Computed values

* regular Si-Si bond with added OH near the interface of nitrided SiO2 on Si(001), 1.2 Å into the Si from interface 1: r²SCAN (remark: one site in one model; a lower structure may be missing; not checked against measurements) passivation reaction energy (negative if exothermic) exchanging atoms with O2 molecules and H2 molecules at a Fermi level at mid-gap of Si -2.95 eV, passivation energy with H2O, releasing 1/2 H2 (negative if exothermic, Fermi level at Si midgap) -0.47 eV
* Ge_2O≡Ge• dangling bond with added OH, near the Al2O3/Ge(001) interface, 0.2 Å into the Ge from interface 2, the lower (001) face of Ge against Al2O3: HISS (remark: one site in one model; the site was built around H, so may be tight; a lower structure may be missing; the passivant also bonds to other atoms; not checked against measurements) passivation reaction energy (negative if exothermic) exchanging atoms with O2 molecules and H2 molecules at a Fermi level at mid-gap of Ge -3.24 eV, passivation energy with H2O, releasing 1/2 H2 (negative if exothermic, Fermi level at Ge midgap) -0.48 eV
* C dangling bond (backed by three Si) with added OH near the interface of Al2O3 on 4H-SiC(0001), 1.0 Å into the 4H-SiC from interface 2, the C face, (000-1), of 4H-SiC against Al2O3: r²SCAN (remark: one site in one model; the site was built around H, so may be tight; a lower structure may be missing; includes a wider rearrangement of the stack; involves a charge that breaks a bond of the interface's own; its depth differs with its charge; not checked against measurements) passivation reaction energy (negative if exothermic) exchanging atoms with O2 molecules and H2 molecules (Fermi level at mid-gap of 4H-SiC) -4.30 eV, passivation energy E_pass (H2O in, 1/2 H2 out, negative = exothermic) at midgap Fermi level of 4H-SiC -1.81 eV
* Si dangling bond (backed by three O) with added OH near the interface of SiO2 on Si0.5Ge0.5(001) strained to Si, 3.2 Å into the amorphous SiO2 from interface 2: HSE (remark: one site in one model; the site was built around H, so may be tight; a lower structure may be missing; not checked against measurements) passivation energy with atoms taken from or released to O2 and H2 molecules, E_F at mid-gap of Si0.5Ge0.5 (negative exothermic) -5.48 eV, reaction energy for defect + H2O → passivated defect + 1/2 H2 (negative if exothermic), Fermi level at midgap of Si0.5Ge0.5 -2.86 eV
* a Si dangling bond (backed by three O) with added OH near the interface of SiO2 on Si0.75Ge0.25(001) strained to Si, 3.6 Å into the amorphous SiO2 from interface 2: HSE (remark: one site in one model; the site was built around H, so may be tight; a lower structure may be missing; not checked against measurements) passivation energy with atoms taken from or released to O2 and H2 molecules, E_F at mid-gap of Si0.75Ge0.25 (negative exothermic) -5.47 eV, reaction energy for defect + H2O → passivated defect + 1/2 H2 (negative if exothermic), Fermi level at midgap of Si0.75Ge0.25 -2.86 eV